r2SCAN+rVV10 run on hydrogen-terminated germanium (111) with one Ge-H bond per top-layer atom, etch step (*Ge)3GeCl + Cl2(g) → (*Ge)2GeCl2 + *GeCl (Cl2 breaking the Ge-Ge back bond), simulation box with 1.25 nm² in-plane area (remark: a ligand bridges two atoms, which the equation doesn't show; other bonds change too) finished: ZPE(product) − ZPE(separated reactants) = 0.02 eV